Calculated properties

Ag2ZnSnS4 (silver zinc tin sulfide) (space group I-42m), Fe on the Sn site, site fraction 1/4; SOGGA; net spin magnetic moment per cell: 3.999 Bohr magnetons; maximum local spin moment: 3.268 Bohr magnetons
Pt3Ni (space group P-6m2), neutral Ni antisite on the Pt site (next to 12 Pt), 36 atoms per supercell; r²SCAN (remark: doubtful: the run may have ended in a false, metastable or unconverged electronic or spin state); mean density of states in a window of roughly ±0.4 eV centred on EF: 1.129 states/eV per atom; electron spin polarization in an energy window around EF: -47.64 %; net spin magnetic moment per cell: 18.29 Bohr magnetons; maximum local spin moment: 1.119 Bohr magnetons